Simulation summary

1. tetragonal HfSiO4 (I41/amd), complex of H in an interstitial position and a substitutional P impurity at the Si site, charge 0, Cs symmetry, local vibrational mode: the highest of 6, mainly a stretch of P-H: RPBE at r2SCAN's lattice (remark: rough, as the stretch pulls hard on its neighbours) vibrational frequency in the harmonic approximation 2564 cm-1
2. reactant complex of the gas-phase oxidative addition Ir(MeCp) + CH3OH → IrH(CH3O)(MeCp), on the triplet surface: ωB97X-D3(BJ) molar entropy at 298 K and 1 bar referenced to the isolated reactants -160.6 J/(mol K), Hirshfeld fragment charge (first reactant) -0.22 e, net spin population on the first reactant fragment 1.93
3. N_O defect in melt-quenched amorphous InGaZnO4 (quench rate: 3 K/ps), O site, original bond lengths Ga–O 1.88 Å, Zn–O 2.02 and 2.10 Å, In–O 2.29 Å: DD-PBE0 (remark: a learned potential made the glass; not checked against measurements, and a related check on crystals missed; a single hole may be bound too weakly; one site in one model) (0/−) level's depth below the conduction band minimum 1.25 eV, (0/−) level relative to the valence band maximum 2.27 eV
4. 3C-SiC (F-43m), P on Si's site next to a vacancy of C, 3C polytype, charge +2, C3v symmetry, atom: the defect's P, with 3 C as neighbours: RPBE at r2SCAN's lattice Einstein frequency along the stiffest axis (all other atoms fixed) 455 cm-1